Computed values

DFT (r2SCAN) predicts that the O_i–P_Mo defect pair in Mo (Im-3m) (108-site cell, 2.81 Å separation, no common host neighbours, O with 5 Mo neighbours) (remark: not checked against measurements; the interaction reaches far, so further shells and periodic images may matter) has an E_bind (> 0 attractive, < 0 repulsive) of 0.646 eV.
RPBE on rescaled r²SCAN geometries predicts that the C-Cl pair, with C interstitial and Cl substituting off-center for Ru, in hexagonal Ru (P63/mmc, hexagonal) (supercell with 96 lattice sites) (remark: not checked against measurements; may include binding to the vacancy beside Cl; the interaction reaches far, so further shells and periodic images may matter) has a maximum binding energy among the configurations examined (attraction positive) of 0.479 eV.
PBEsol on rescaled r²SCAN geometries predicts that a pair of substitutional silver (replacing copper) and interstitial boron atoms in Cu (Fm-3m) (108-site cell, d_pair = 2.14 Å, 4 host neighbors in common, CN(B–Cu) = 5) (remark: not checked against measurements; the lone B has another site of nearly the same energy) has an E_bind (> 0 attractive, < 0 repulsive) of -0.301 eV.
RPBE on rescaled r²SCAN geometries predicts that interstitial C paired with interstitial O in RuAl (Pm-3m) (CsCl-type, supercell with 108 lattice sites) (remark: not checked against measurements) has a maximum binding energy among the configurations examined (attraction positive) of 0.004 eV.